Simulation summary

Compound & Space group & System & Method & Result & experimental value \\
\hline
bcc V & - & +1.5% biaxial (110) strain at constant perpendicular cell length & PBEsol & density of states within about 0.2 eV of the Fermi energy 1.760 states/eV per atom; average Fermi velocity 3.960 10⁵ m/s; Drude ħω_p (rms average over x, y and z) 8.161 eV; ⟨ρλ⟩ (orientational average) 3.479 10⁻¹⁶ Ω m²; strain energy Es 7.470 meV atom⁻¹; mean biaxial stress (tension positive) 5.904 GPa & unstrained V (Im-3m): plasma energy = 5.29 eV (from infrared Drude fit, optical) \\
AlNiRuTi & No. 99 & - & r²SCAN & density of states within about 0.2 eV of the Fermi energy 0.324 states/eV per atom; average Fermi velocity 4.184 10⁵ m/s; Drude ħω_p (rms average over x, y and z) 3.722 eV; Drude ħω_p (ab-plane component) 4.381 eV; Drude ħω_p (c-axis component) 1.784 eV; ⟨ρλ⟩ (orientational average) 17.25 10⁻¹⁶ Ω m² & - \\